Compound  Case  Method  Remark  Final-state energy relative to the isolated neutral passivated site and gas-phase HF [eV]
a Ge dangling bond (backed by two Ge and one O) near the interface of HfO2 on Ge(001)  0.4 Å into the Ge from interface 2, the lower (001) face of Ge against HfO2, total charge 0, reaction: among the atoms of Ge-H + HF, a step that breaks Ge-H, O-Hf, Hf-O, O-H and Hf-F and forms Ge-F, Hf-O and H-H  RPBE  one path at one site in one model; an end point may not be fully relaxed; may include a change elsewhere in the stack; not checked against measurements  0.58